Calculated properties

When Au on ZnO(0001) is calculated with r²SCAN with HSE06 band edges (remark: this method failed its lab check), the ΦBn is 0.32 eV and the ΦBp is 2.17 eV. In experiments on Au on ZnO, the Schottky barrier for electrons is 0.67 eV (chemically cleaned, C-V).
We ran r²SCAN+rVV10 on the 1T-TaS2/ML MoSe2 contact and found that its unrelaxed interfacial cleavage energy is 0.357 J/m², its interfacial spacing is 3.171 Å, its WF of the contact is 5.200 eV and its vacuum-level shift ΔE_vac upon sheet adsorption is -0.148 eV.
When C in place of As or P at the interface of In0.5Ga0.5P on GaAs(001) (1.56×10¹⁴ per cm²) is calculated with HSE06, the segregation energy from bulk GaAs is 0.02 eV, the segregation energy from bulk In0.5Ga0.5P is -0.25 eV and the partitioning energy (bulk In0.5Ga0.5P minus bulk GaAs) is 0.27 eV.
We ran r²SCAN on Bi3Ag on amorphous HfO2 (remark: a learned potential made the glass) and found that its electrode work function (WF) after interface cleavage is 4.144 eV and its work of separation with slabs frozen at the interface geometry is 0.257 J/m².